Simulation summary

formula  space group  system  functional  remark  result  experiment
CsK3Ag4Ti2Te8  Amm2  -  DFT-r2SCAN  -  harmonic average of the effective mass of holes over crystal directions 0.440 m₀; E_mix (ref. Cs2Ag2TiTe4 and K2Ag2TiTe4, both P42/mcm) 2.834 meV atom⁻¹  -
zincblende InSb(110) surface  -  9.4 Å film  TPSS  -  computed lowest direct bandgap 0.889 eV  bulk InSb (sphalerite, F-43m): band gap 0.17 eV (300 K, direct)
ZnAlInSe4  I-4  -  DFT-PBE  doubtful  harmonic average of the effective mass of holes over crystal directions 0.341 m₀  -
orthorhombic RuSeTe(100) surface  No. 31  3.9 Å film  DFT-PBE  -  mean nearest-neighbour distance 2.401 Å; height difference between the highest and lowest nuclei in the film 2.705 Å; shortest interatomic distance d_min 2.343 Å  -
hexagonal BaFe2S4  No. 173  -  DFT-PBE  -  computed width of the largest electronic gap close to EF 0.475 eV; computed energy gap between occupied and unoccupied states 0.475 eV  -
θ-Al2O3(100) surface  -  11.6 Å film  DFT (LDA)  -  electron affinity (EA) 2.56 eV  Al2O3 (phase not stated): electron affinity 1.92 eV
trigonal Ge5Si7  No. 156  Ga incorporated on the Si sublattice (site 6 of 7), 1 in 21  DFT-r2SCAN  doubtful: it includes the strain energy of another functional's geometry  substitution energy 0.29 eV  -
tetragonal ordered Na0.5Li0.5Ba0.75Sr0.25H3  No. 115  Pb incorporated on the Li sublattice, 1 in 4  DFT-PBE  -  lattice parameter along the a axis 5.897 Å; cell length c 8.533 Å; average distance from the dopant site to its 6 nearest neighbors 2.284 Å; atomic volume change ΔΩ/Ω0 8.260 %  -
SnGe3  P-6m2  -  DFT-r2SCAN  -  lattice parameter along the a axis 4.173 Å; cell length c 13.69 Å  -
rhombohedral ordered In0.5Ga0.5S  No. 160  2D slab, 2 layers  HSE06@PBE  doubtful  electron affinity (EA) 4.51 eV  -
Ta2C  -  film, in (10-10) orientation,, about 8 Å thick  DFT-PBE  -  DOS within ~0.2 eV of EF 0.806 states/eV per atom  -
orthorhombic MgSiN2(010) surface  No. 33  6.5 Å film  optB88-vdW  -  ionisation energy 5.50 eV  -
orthorhombic Pb3S2Se  No. 71  -  r2SCAN+rVV10  without LO-TO splitting  highest Γ-point phonon frequency 207 cm^-1  -
orthorhombic ordered ScTa0.5Nb0.5O4  No. 21  -  DFT-PBEsol  -  formation energy from the elements -3.22 eV per atom  -
graphite (C)  P63/mmc  neutral C vacancy (site 1 of 2), under +3% of biaxial strain in the (0001) plane, 48-atom cell  rVV10  doubtful: the moment doesn't fit the electron count, so bands are partly filled on this k-mesh  net spin magnetisation per cell 2.443 μB; highest spin magnetic moment among all atomic sites 0.225 μB  -
tetragonal ordered BaZr0.5Ti0.5O3  No. 123  -  SevenNet-0 (machine-learned potential)  -  formation energy from the elements -3.19 eV per atom  -
monoclinic CoNiAl5(010) surface  No. 8  5.6 Å film  DFT-PBE  doubtful: it includes the strain energy of another functional's geometry  surface formation energy 1.23 J m⁻²  -
orthorhombic SiCO4  No. 20  -  DFT-HSE06  -  computed width of the largest electronic gap close to EF 8.588 eV; computed energy gap between occupied and unoccupied states 8.588 eV  -
B2 NiAl(110) surface  No. 221  16.4 Å film  DFT-PBEsol  doubtful: it includes the strain energy of another functional's geometry  surface formation energy 1.87 J m⁻²  -
hexagonal WS2  No. 194  2D slab, 2 layers  PET-OMat-S+D3(BJ) (machine-learned potential)  -  cleaving energy 0.54 J m⁻²  -
O1-CoO2  P-3m1  -  optB88-vdW  doubtful: the pseudopotential, basis or grid may have caused an error  DOS within ~0.2 eV of EF 0.884 states/eV per atom; electron spin polarization in an energy window around EF -50.78 %; highest spin magnetic moment among all atomic sites 0.574 μB  -
orthorhombic ordered Al2Hf0.5Zr0.5O5  No. 38  -  DFT-r2SCAN  doubtful: the cell and its end members may not have kept one structure  E_mix (ref. Al2ZrO5 and Al2HfO5, both Cmcm) 0.122 meV atom⁻¹  -
triclinic In4GaAlP6  No. 1  Mg incorporated on the In sublattice (site 1 of 4), 1 in 16  DFT-PBEsol  -  substitution energy 0.19 eV  -
PbCdSSe  R3m  -  DFT-PBEsol  -  computed width of the largest electronic gap close to EF 1.072 eV; computed energy gap between occupied and unoccupied states 1.072 eV  -
tetragonal ordered Cd0.2Hg0.8Se  No. 119  -  r2SCAN+D3(BJ)  -  computed band gap Eg 0.00 eV  -
trigonal SnSi2Ge3  No. 156  neutral Ge-on-Sn antisite, 24-atom cell  rSCAN  doubtful  DOS within ~0.4 eV of EF 0.028 states/eV per atom  -
Hg3Bi2S2Cl8  C2/m  -  DFT (LDA)  doubtful  electron effective mass 1.64 m₀  -
diamond-cubic Ge(110) surface  No. 227  10.2 Å film, hydrogen-capped  DFT-PBE  -  electron affinity (EA) 3.79 eV  -
monoclinic ordered InSe0.5S0.5  No. 8  2D slab, 2 layers  PBE+D3(BJ)  doubtful  ionisation energy 5.91 eV  -
trigonal Ca3Ag3AsP2  No. 143  -  DFT-r2SCAN  -  lattice parameter along the a axis 7.095 Å; cell length c 4.219 Å  -
PtSe2  -  neutral Se-site vacancy in a sheet, 36-atom cell, Pt-rich  DFT-PBEsol  -  formation energy 1.52 eV  -
orthorhombic Ag2PdSn(100) surface  No. 31  7.0 Å film  DFT-PBEsol  -  mean nearest-neighbour distance 2.805 Å; height difference between the highest and lowest nuclei in the film 4.824 Å; shortest interatomic distance d_min 2.718 Å  -